Calculated properties

Compound; Symmetry; Case; Theory; Remark; Result
rock-salt InAs; Fm-3m; +2% biaxial strain in the (001) plane; r²SCAN+SOC; -; "electronic density of states near the Fermi level (within about 0.2 eV) 0.564 states/eV per atom; average electron speed at the Fermi level 7.474 10⁵ m/s; strain energy E_s 9.347 meV atom⁻¹; ⟨σ_∥⟩ (tension positive) 3.016 GPa"
La2NiSb; Amm2; on the lattice of Sc2NiSb; GGA-PBEsol; without LO-TO splitting; highest phonon wavenumber at q = 0 (without LO–TO splitting) 307 cm^-1